[PBEsol on HSE06 geometries] GaN (gallium nitride), fluorine–arsenic defect pair (F_N–As_N), charge +1, spin 1/2, about C1 symmetry, nucleus: Ga with 4 N at 1.94 to 1.96 Å, 3.15 Å from the atom with the most spin (remark: this charge is never the stable one; the isotropic part lacks core polarization): isotropic hyperfine parameter a(⁶⁹Ga) = 53.3 MHz, Ga-69 dipolar hyperfine constant A_dip (A∥ = A_iso + 2A_dip) = 3.13 MHz
[r2SCAN on HSE06 geometries] β-Ga2O3 (space group C2/m), Re on Ga's site, charge +1, spin 3/2, on the Ga site with 6 O at a mean 2.00 Å, about Cs symmetry, nucleus: Ga with 4 O at 1.82 to 1.85 Å, 3.39 Å from the atom with the most spin, mean of 2 alike (remark: the isotropic part lacks core polarization; in a test radical the isotropic part was over 25% off the all-electron value): isotropic hyperfine parameter a(⁶⁹Ga) = 19.2 MHz, Ga-69 dipolar hyperfine constant A_dip (A∥ = A_iso + 2A_dip) = 1.18 MHz